Computed values

HSE gives the Au-Fe pair (Au_Si–Fe_i) in Si (silicon) (charge +1, spin 1, about Cs symmetry, nucleus: Si with 4 Si at 2.34 to 2.40 Å and 1 Fe at 2.57 Å, 2.57 Å from the atom with the most spin) (remark: may be spin-contaminated; the isotropic part lacks core polarization) a principal ²⁹Si hyperfine value (smallest in size) of -9.96 MHz, a principal ²⁹Si hyperfine value (middle in size) of -13.4 MHz and a principal ²⁹Si hyperfine value (largest in size) of -14.4 MHz.
HSE gives the Al-Cl pair (AlSi–ClC) in 4H-silicon carbide (#186) (4H polytype, charge +1, spin 1/2, on the hexagonal site of C and the hexagonal site of Si, about Cs symmetry, nucleus: Si with 4 C at 1.88 to 1.90 Å and 1 Si at 2.62 Å, 2.62 Å from the atom with the most spin, mean of 2 alike) (remark: the isotropic part lacks core polarization) a principal ²⁹Si hyperfine value (smallest in size) of -24.7 MHz, a principal ²⁹Si hyperfine value (middle in size) of -25.0 MHz and a principal ²⁹Si hyperfine value (largest in size) of -28.1 MHz.